Computed values

Q: What does r²SCAN give for La2YO4 in R-3m?
A: The magnetic moment is 0.0 μB per atom.